Calculated properties

According to HSE06 on r2SCAN geometries, an O atom (bonded to 1 In, 1 Ga and 2 Zn; 3.28 Å from the defect) at an O vacancy (charge +2; the missing O was bonded to 1 Ga and 2 Zn; nearest metals Zn at 2.1 Å, Zn at 3.1 Å, Zn at 3.3 Å, Zn at 3.4 Å and In at 3.4 Å) in amorphous InGaZnO4 of low density (5.24 g/cm³) (remark: such values missed their lab check; a learned potential made the glass; includes a lasting rearrangement of the glass) has a quadrupole coupling C_Q of ¹⁷O of 1.18 MHz.